Simulation summary

Q: What does a mean-field microkinetic model on r²SCAN+rVV10//rev-vdW-DF2 (worse than guessing on published processes) give for thermal ALD Ir on Ir(111), pulse sequence IrH(CO)$_{4}$ → 1,3-cyclohexadiene (doses: 10 Pa for 2 s then 100 Pa for 10 s, with 5 s purges, chd: 1,3-cyclohexadiene) (remark: this model missed its lab check; the model has no sink for the precursor's carbon, so any that stays limits growth; unlimited, CVD-like growth from an endless supply of gas, with solid C favoured)?
A: The net Ir GPC at 200 °C is 110 atoms/nm², the net Ir GPC at 300 °C is 8000 atoms/nm² and the net Ir GPC at 400 °C is 120000 atoms/nm².

Q: What does RPBE on r²SCAN geometries give for Os$_\text{i}$ in molybdenum monocarbide (space group No. 187) (remark: not checked against measurements; it pushes an atom of Mo off its site)?
A: The solution energy of Os relative to bulk Os is 9.34 eV.